Computed values

Formula; System; Theory; d(O–H) of the most positively charged hydrogen [Å]; Zero-point energy [kJ mol⁻¹]; CN_Cr
[Cr(HO2)3(H2O)3](aq); "octahedral, quartet, ligand bound by 3 O, protonated at O ×3; ligand, in any protonation state: peroxide"; B3LYP-D4/C-PCM with no outer waters; 0.971; 333.2; 6